| formula | symmetry | system | functional | result |
|---|---|---|---|---|
| orthorhombic ordered Sr0.75Ca0.25O | Cmmm | - | WC | Hill-averaged shear modulus GH 65.99 GPa; VRH-averaged elastic modulus E 162.2 GPa; ν (Hill average) 0.229; longitudinal wave velocity of the polycrystalline aggregate 6.306 km s⁻¹; transverse elastic wave velocity in the polycrystal 3.737 km s⁻¹ |
| trigonal Sr2In6Ge | P-3m1 | - | r2SCAN | formation enthalpy -0.36 eV per atom |
| tetragonal Cu2ZnGaTe4 | I-4 | uniaxial [100] strain of +1% | r2SCAN+SOC | density of states within about 0.2 eV of the Fermi energy 0.439 states/eV per atom |
| CoCrS2Br2 | - | isolated sheet, uniaxial ε = +1% along the shortest lattice translation | PBEsol | net spin moment 0.50 μB/atom |